Task: estimate the optB88-vdW//r2SCAN+rVV10 result for RuO4 adsorbed on a full inhibitor layer of butylphosphonic acid (bound by BuPO3H2 + OH* → PC4H10O3* + H2O; 3.4 per nm²) on amorphous SiO2 with 4.1 OH per nm² (1.45 nm² cell) (remark: not checked against measurements; one patch of a glass that a learned potential made; the slab has a lower form).
Answer: E_ads of the molecule (negative = bound) -0.74 eV

Task: estimate the transition-state theory on optB88-vdW//r2SCAN+rVV10 result for the reaction O-H* + GaCl3 → O-GaCl2* + HCl at a full inhibitor layer of (dimethylamino)trimethylsilane (bound by SiMe3(NMe2) + H* → SiC3H9* + C2H7N; 2.7 per nm²) on a-Al2O3 slab with 7.2 surface OH per nm² (lateral cell area 1.11 nm², under 10 Pa of gas) (remark: not checked against measurements; one patch of a glass that a learned potential made; the slab has a lower form; with estimated vibrations).
Answer: activation energy of the reaction from the adsorbed state, from the local Arrhenius slope at 250 °C 1.19 eV, log10 k_fwd (k_fwd in s⁻¹, adsorbed reactant) at 250 °C 1.6, log10(k_−1/s⁻¹) for the reverse step at 250 °C 10.0 and log10 of the reaction probability at 250 °C -3.9